Li7Sr2CuN4 (Imm2) was studied in r²SCAN, where its mean electron mass equals 0.38 m_e.